Relaxed structures from a DFT study of these cases:
- the N-N pair (interstitial N) in Mo (Im-3m); 108-site supercell
- interstitial N in Mo (Im-3m); 108-site supercell

They can include metastable forms, forms that only their symmetry keeps from distorting, and reference structures, such as a clean host or a free molecule. Many lattices were held, and may come from another functional. Learned potentials proposed many of the starting structures, and made any amorphous part.

A supercell with interstitial N and interstitial N (108 Mo and 2 N atoms), relaxed in r2SCAN:
110
Lattice="0 -9.4647 -9.4647 9.4647 -9.4647 0 -9.4647 -9.4647 0" pbc="T T T"
Mo -1.577 -23.565 -7.929
Mo 1.598 -23.614 -7.911
Mo 4.712 -20.555 -7.911
Mo -4.737 -20.481 -7.895
Mo -1.577 -20.457 -7.895
Mo 1.582 -20.481 -7.895
Mo -7.952 -17.352 -7.855
Mo -4.761 -17.352 -7.892
Mo -1.577 -17.352 -7.897
Mo 1.607 -17.352 -7.892
Mo 4.797 -17.352 -7.855
Mo 7.887 -17.352 -7.884
Mo -4.737 -14.223 -7.895
Mo -1.577 -14.247 -7.895
Mo 1.582 -14.223 -7.895
Mo 4.712 -14.149 -7.911
Mo -1.577 -11.139 -7.929
Mo 1.598 -11.09 -7.911
Mo -0.003 -24.869 -6.31
Mo -3.16 -21.948 -6.31
Mo 0.005 -21.948 -6.31
Mo -3.166 -18.89 -6.31
Mo 0.011 -18.89 -6.31
Mo 3.164 -18.945 -6.31
N 6.354 -17.352 -6.31
Mo -6.319 -15.759 -6.31
Mo -3.166 -15.814 -6.31
Mo 0.011 -15.814 -6.31
Mo 3.164 -15.759 -6.31
Mo 6.313 -15.404 -6.31
Mo -3.16 -12.756 -6.31
Mo 0.005 -12.756 -6.31
Mo -6.31 -12.62 -6.31
Mo 3.155 -12.62 -6.31
Mo -3.152 -9.835 -6.31
Mo -0.003 -9.835 -6.31
Mo 3.146 -9.48 -6.31
N -0.044 -7.887 -6.31
Mo 4.797 -17.352 -4.765
Mo 1.513 -7.887 -4.765
Mo -1.577 -20.457 -4.725
Mo 1.582 -20.481 -4.725
Mo -4.761 -17.352 -4.728
Mo -1.577 -17.352 -4.723
Mo 1.607 -17.352 -4.728
Mo -4.737 -14.223 -4.725
Mo -1.577 -14.247 -4.725
Mo 1.582 -14.223 -4.725
Mo -7.867 -14.149 -4.708
Mo 4.712 -14.149 -4.708
Mo 7.887 -14.1 -4.69
Mo -4.753 -11.09 -4.708
Mo -1.577 -11.139 -4.69
Mo 1.598 -11.09 -4.708
Mo 4.728 -11.016 -4.725
Mo -1.577 -7.887 -4.735
Mo 3.167 -15.786 -3.154
Mo 6.314 -15.753 -3.152
Mo -6.298 -9.453 -3.154
Mo -3.151 -9.486 -3.152
Mo -0.004 -9.486 -3.152
Mo 3.143 -9.453 -3.154
Mo -0.004 -6.288 -3.152
Mo 3.143 -6.321 -3.154
Mo 0.008 -22.053 -3.141
Mo 0.007 -18.914 -3.144
Mo -3.162 -15.79 -3.144
Mo 0.007 -15.79 -3.144
Mo -3.163 -12.651 -3.141
Mo 0.008 -12.651 -3.141
Mo -6.31 -12.62 -3.139
Mo 3.155 -12.62 -3.139
Mo 6.302 -12.588 -3.141
Mo 6.303 -9.449 -3.144
Mo -1.577 -17.352 -1.553
Mo 1.576 -17.352 -1.561
Mo -4.737 -14.196 -1.581
Mo -1.577 -14.199 -1.585
Mo 1.582 -14.196 -1.581
Mo 4.728 -14.196 -1.574
Mo -7.883 -11.043 -1.581
Mo -4.737 -11.043 -1.574
Mo -1.577 -11.04 -1.57
Mo 1.582 -11.043 -1.574
Mo 4.728 -11.043 -1.581
Mo 7.887 -11.04 -1.585
Mo -4.73 -7.887 -1.593
Mo -1.577 -7.887 -1.602
Mo 1.576 -7.887 -1.593
Mo 4.734 -7.887 -1.561
Mo -1.577 -4.735 -1.57
Mo 1.582 -4.731 -1.574
Mo -3.151 -15.753 -0.003
Mo -0.004 -15.753 -0.003
Mo -6.31 -12.62 -0.016
Mo -3.163 -12.588 -0.013
Mo 0.008 -12.588 -0.013
Mo 3.155 -12.62 -0.016
Mo -6.322 -9.453 -0.001
Mo 3.167 -9.453 -0.001
Mo 6.314 -9.486 -0.003
Mo -3.162 -9.449 -0.011
Mo 0.007 -9.449 -0.011
Mo -6.322 -6.321 -0.001
Mo -3.162 -6.325 -0.011
Mo 0.007 -6.325 -0.011
Mo 3.167 -6.321 -0.001
Mo -3.163 -3.186 -0.013
Mo 0.008 -3.186 -0.013
Mo -0.004 -0.022 -0.003

A supercell with interstitial N and interstitial N (108 Mo and 2 N atoms), relaxed in r2SCAN:
110
Lattice="0 -9.4647 -9.4647 9.4647 -9.4647 0 -9.4647 -9.4647 0" pbc="T T T"
Mo -3.158 -22.105 -9.461
Mo 6.307 -22.063 -9.461
Mo -3.16 -18.941 -9.443
Mo -0.02 -18.937 -9.444
Mo -3.16 -15.763 -9.443
Mo -0.02 -15.767 -9.444
Mo 8.243 -17.352 -8.243
N 6.281 -17.352 -8.042
Mo -1.549 -23.662 -7.915
Mo 1.604 -23.652 -7.883
Mo -4.727 -20.522 -7.883
Mo -1.585 -20.525 -7.88
Mo 1.562 -20.519 -7.882
Mo 4.719 -20.501 -7.884
Mo -7.785 -17.352 -7.904
Mo -4.717 -17.352 -7.876
Mo -1.614 -17.352 -7.851
Mo 1.457 -17.352 -7.877
Mo 4.368 -17.352 -7.881
Mo -4.727 -14.182 -7.883
Mo -1.585 -14.179 -7.88
Mo 1.562 -14.185 -7.882
Mo 4.719 -14.203 -7.884
Mo 1.604 -11.052 -7.883
Mo -1.549 -11.041 -7.915
Mo -0.004 -22.105 -6.307
Mo -3.164 -18.943 -6.301
Mo -0.021 -18.941 -6.304
Mo 3.111 -18.948 -6.283
Mo 6.338 -18.865 -6.338
Mo -6.304 -15.771 -6.305
Mo -3.164 -15.76 -6.301
Mo -0.021 -15.763 -6.304
Mo 3.111 -15.756 -6.283
Mo 6.338 -15.838 -6.338
Mo 6.313 -12.651 -6.313
Mo -6.307 -12.621 -6.306
Mo -3.151 -12.588 -6.313
Mo -0.004 -12.599 -6.307
Mo 3.158 -12.618 -6.306
Mo 3.161 -9.468 -6.305
Mo 0.015 -9.45 -6.296
N -1.423 -7.887 -6.281
Mo 0.015 -6.325 -6.296
Mo -1.582 -20.522 -4.738
Mo 1.577 -20.523 -4.732
Mo -4.734 -17.352 -4.73
Mo -1.588 -17.352 -4.747
Mo 1.561 -17.352 -4.735
Mo 4.714 -17.352 -4.714
Mo -7.883 -14.196 -4.732
Mo -4.728 -14.186 -4.736
Mo -1.582 -14.182 -4.738
Mo 1.577 -14.181 -4.732
Mo 4.75 -14.21 -4.75
Mo 7.884 -14.203 -4.719
Mo 4.736 -11.053 -4.736
Mo -4.715 -11.029 -4.75
Mo -1.581 -11.037 -4.719
Mo 1.582 -11.043 -4.732
Mo 1.604 -7.887 -4.698
Mo -1.583 -7.887 -4.368
Mo 0.001 -18.941 -3.181
Mo -6.309 -15.766 -3.156
Mo -3.16 -15.771 -3.161
Mo 0.001 -15.763 -3.181
Mo 3.153 -15.768 -3.153
Mo -9.46 -12.619 -3.156
Mo -6.311 -12.618 -3.154
Mo -3.159 -12.621 -3.158
Mo 0.005 -12.62 -3.156
Mo 3.154 -12.621 -3.154
Mo 6.306 -12.618 -3.158
Mo -6.311 -9.471 -3.153
Mo 3.156 -9.473 -3.156
Mo 6.305 -9.468 -3.161
Mo -3.182 -9.483 -3.111
Mo 0.012 -9.487 -3.109
Mo -3.182 -6.292 -3.111
Mo 0.012 -6.288 -3.109
Mo -1.56 -17.352 -1.679
Mo 1.612 -17.352 -1.612
Mo -4.733 -14.196 -1.582
Mo -1.582 -14.188 -1.604
Mo 1.604 -14.171 -1.604
Mo 4.732 -14.181 -1.577
Mo -7.86 -11.069 -1.604
Mo -4.733 -11.058 -1.577
Mo -1.583 -11.055 -1.562
Mo 1.579 -11.056 -1.579
Mo 7.883 -11.052 -1.604
Mo 4.732 -11.043 -1.582
Mo -4.73 -7.887 -1.561
Mo 1.559 -7.887 -1.559
Mo 4.698 -7.887 -1.604
Mo -1.583 -4.72 -1.562
Mo 1.579 -4.719 -1.579
Mo -1.588 -7.887 -1.457
Mo 0.084 -15.709 -0.084
Mo -9.38 -9.531 -0.084
Mo -6.308 -12.619 -0.005
Mo 0.002 -12.608 -0.002
Mo 3.156 -12.62 -0.005
Mo -6.284 -9.476 -0.001
Mo 3.109 -9.487 -0.012
Mo 6.296 -9.45 -0.015
Mo -6.284 -6.298 -0.001
Mo 3.109 -6.288 -0.012
Mo 6.296 -6.325 -0.015
Mo 0.002 -3.166 -0.002

A supercell with interstitial N and interstitial N (108 Mo and 2 N atoms), relaxed in r2SCAN:
110
Lattice="0 -9.4647 -9.4647 9.4647 -9.4647 0 -9.4647 -9.4647 0" pbc="T T T"
Mo 0 -22.088 -9.459
Mo 3.151 -22.08 -9.462
Mo -6.315 -18.94 -9.456
Mo 3.159 -18.93 -9.459
Mo -6.316 -15.77 -9.453
Mo -3.159 -12.614 -9.453
Mo 0.01 -12.614 -9.456
Mo 3.159 -12.624 -9.461
Mo -3.16 -18.943 -9.431
Mo 0.012 -18.941 -9.434
Mo -3.159 -15.77 -9.406
Mo 0.014 -15.77 -9.431
Mo 7.837 -17.302 -8.254
Mo -1.613 -23.687 -7.909
Mo 1.554 -23.67 -7.883
Mo -4.735 -20.531 -7.883
Mo -1.577 -20.533 -7.878
Mo 1.584 -20.513 -7.884
Mo 4.74 -20.483 -7.883
Mo -4.749 -17.359 -7.877
Mo -1.571 -17.358 -7.858
Mo 1.604 -17.352 -7.878
Mo -7.898 -17.349 -7.916
Mo 4.758 -17.316 -7.909
N 6.273 -15.738 -7.897
Mo -4.746 -14.183 -7.881
Mo -1.571 -14.18 -7.877
Mo 1.602 -14.194 -7.883
Mo 4.774 -14.239 -7.884
Mo -1.581 -11.031 -7.916
Mo 1.575 -11.039 -7.888
Mo -0.008 -22.108 -6.314
Mo 3.148 -22.078 -6.313
Mo -3.162 -18.946 -6.32
Mo 0.014 -18.944 -6.316
Mo 3.179 -18.922 -6.314
Mo -6.336 -15.774 -6.319
Mo -3.161 -15.768 -6.339
Mo 0.017 -15.768 -6.32
Mo 3.166 -15.778 -6.281
Mo -3.155 -12.593 -6.319
Mo 0.003 -12.595 -6.315
Mo 3.158 -12.622 -6.31
Mo 6.313 -12.63 -6.281
Mo 3.13 -9.468 -6.315
Mo -3.119 -9.439 -6.288
Mo -0.042 -9.423 -6.313
N -1.541 -7.924 -6.3
Mo -0.026 -6.345 -6.288
Mo 6.36 -15.825 -5.943
Mo -4.746 -17.357 -4.766
Mo -1.573 -17.356 -4.791
Mo -4.744 -14.186 -4.763
Mo -1.572 -14.183 -4.766
Mo -1.573 -20.513 -4.744
Mo 1.581 -20.511 -4.735
Mo 1.583 -17.356 -4.744
Mo 4.712 -17.373 -4.658
Mo -7.891 -14.197 -4.738
Mo 1.583 -14.187 -4.741
Mo 4.727 -14.192 -4.698
Mo 7.908 -14.177 -4.658
Mo -4.733 -11.038 -4.738
Mo -1.574 -11.043 -4.705
Mo 1.573 -11.038 -4.736
Mo 4.722 -11.048 -4.741
Mo 1.578 -7.89 -4.705
Mo -1.574 -7.89 -4.342
Mo -3.156 -15.773 -3.296
Mo -3.16 -18.941 -3.202
Mo 0.013 -18.942 -3.188
Mo -6.313 -15.77 -3.182
Mo 0.011 -15.769 -3.202
Mo -6.318 -12.612 -3.16
Mo -3.159 -12.616 -3.182
Mo 0.012 -12.613 -3.167
Mo 3.148 -9.476 -3.167
Mo 3.149 -15.771 -3.131
Mo -9.455 -12.61 -3.145
Mo 3.151 -12.615 -3.146
Mo 6.306 -12.613 -3.131
Mo -6.319 -9.475 -3.145
Mo -3.179 -9.489 -3.083
Mo 0.029 -9.494 -3.097
Mo 0.024 -6.285 -3.083
Mo -3.176 -6.289 -2.987
Mo -1.556 -17.373 -1.745
Mo 1.584 -17.356 -1.601
Mo -4.762 -14.168 -1.636
Mo -1.553 -14.173 -1.649
Mo 1.587 -14.187 -1.587
Mo 1.585 -11.05 -1.572
Mo 4.722 -11.052 -1.587
Mo -7.883 -11.046 -1.587
Mo -4.744 -11.049 -1.565
Mo -1.573 -11.046 -1.551
Mo 7.891 -11.048 -1.601
Mo 1.581 -7.892 -1.551
Mo 4.708 -7.912 -1.649
Mo 1.584 -4.721 -1.565
Mo 4.72 -14.184 -1.544
Mo -4.744 -7.892 -1.53
Mo -1.572 -4.721 -1.53
Mo -1.576 -7.889 -1.436
Mo -3.158 -15.771 -0.39
Mo 0.02 -15.754 -0.074
Mo 6.289 -9.485 -0.074
Mo 0.005 -18.935 -0.034
Mo -3.158 -12.619 -0.027
Mo 3.154 -6.307 -0.027

A supercell with interstitial N and interstitial N (108 Mo and 2 N atoms), relaxed in r2SCAN:
110
Lattice="0 -9.4647 -9.4647 9.4647 -9.4647 0 -9.4647 -9.4647 0" pbc="T T T"
Mo 0.009 -22.062 -9.462
Mo -3.16 -21.962 -9.46
Mo -6.317 -18.924 -9.463
Mo -6.317 -15.78 -9.463
Mo -3.16 -12.741 -9.46
Mo 0.009 -12.642 -9.462
Mo -3.158 -18.902 -9.437
Mo 0.015 -18.924 -9.442
Mo -3.158 -15.802 -9.437
Mo 0.015 -15.78 -9.442
Mo 7.809 -17.352 -8.271
Mo 4.759 -17.352 -7.951
Mo 1.576 -23.664 -7.882
Mo -1.56 -23.601 -7.889
Mo 4.72 -20.551 -7.863
Mo -4.743 -20.489 -7.877
Mo -1.571 -20.488 -7.872
Mo 1.584 -20.51 -7.879
Mo -7.896 -17.352 -7.922
Mo -4.747 -17.352 -7.873
Mo -1.567 -17.352 -7.85
Mo 1.607 -17.352 -7.883
Mo -4.743 -14.215 -7.877
Mo -1.571 -14.216 -7.872
Mo 1.584 -14.194 -7.879
Mo 4.72 -14.153 -7.863
Mo -1.56 -11.103 -7.889
Mo 1.576 -11.04 -7.882
N -1.516 -7.887 -6.35
Mo 0.008 -22.091 -6.3
Mo -3.162 -18.927 -6.3
Mo 0.015 -18.929 -6.304
Mo 3.181 -18.919 -6.316
Mo -6.334 -15.781 -6.306
Mo -3.162 -15.777 -6.3
Mo 0.015 -15.775 -6.304
Mo 3.181 -15.784 -6.316
Mo 6.347 -15.782 -6.307
Mo -6.315 -12.626 -6.302
Mo -3.15 -12.623 -6.302
Mo 0.008 -12.613 -6.3
Mo 3.15 -12.614 -6.302
Mo 6.314 -12.616 -6.302
Mo -3.117 -9.458 -6.307
Mo 3.131 -9.458 -6.306
Mo -0.027 -9.427 -6.318
Mo -0.027 -6.347 -6.318
Mo -1.572 -20.513 -4.741
Mo 1.584 -20.513 -4.739
Mo -4.74 -17.352 -4.728
Mo -1.579 -17.352 -4.747
Mo 1.587 -17.352 -4.74
Mo 4.74 -17.352 -4.73
Mo -7.89 -14.195 -4.736
Mo -4.742 -14.19 -4.742
Mo -1.572 -14.191 -4.741
Mo 1.584 -14.191 -4.739
Mo 4.736 -14.206 -4.736
Mo 7.892 -14.194 -4.705
Mo -4.729 -11.034 -4.736
Mo -1.573 -11.045 -4.705
Mo 1.575 -11.044 -4.736
Mo 4.723 -11.049 -4.742
Mo 1.582 -7.887 -4.707
Mo -1.587 -7.887 -4.402
Mo -0.001 -18.929 -3.172
Mo 3.147 -18.926 -3.161
Mo -6.307 -15.772 -3.158
Mo -0.001 -15.774 -3.172
Mo 3.147 -15.778 -3.161
Mo -3.164 -15.74 -3.186
Mo -9.452 -12.624 -3.162
Mo -6.317 -12.607 -3.162
Mo -3.158 -12.596 -3.162
Mo 0.013 -12.616 -3.162
Mo 3.148 -12.632 -3.162
Mo 6.306 -12.643 -3.162
Mo 3.157 -9.467 -3.158
Mo 6.301 -9.499 -3.186
Mo -3.176 -9.474 -3.108
Mo 0.025 -9.479 -3.116
Mo -3.176 -6.301 -3.108
Mo 0.025 -6.295 -3.116
Mo -1.613 -17.352 -1.681
Mo 1.566 -17.352 -1.596
Mo 1.584 -14.194 -1.588
Mo 4.72 -14.216 -1.574
Mo -4.76 -14.137 -1.609
Mo -1.558 -14.142 -1.614
Mo 1.583 -11.051 -1.574
Mo 4.705 -11.102 -1.609
Mo 7.907 -11.097 -1.614
Mo -7.88 -11.045 -1.588
Mo -4.745 -11.023 -1.574
Mo -1.572 -11.023 -1.558
Mo -4.746 -7.887 -1.561
Mo 1.596 -7.887 -1.554
Mo 4.736 -7.887 -1.59
Mo -1.572 -4.751 -1.558
Mo 1.583 -4.723 -1.574
Mo -1.571 -7.887 -1.47
N 6.259 -7.887 -0.154
Mo 0.015 -15.738 -0.035
Mo -3.167 -15.403 -0.024
Mo -6.317 -12.595 -0.003
Mo 3.147 -12.645 -0.003
Mo 6.298 -9.836 -0.024
Mo -9.45 -9.502 -0.035
Mo 3.153 -9.498 -0.004
Mo 3.153 -6.277 -0.004
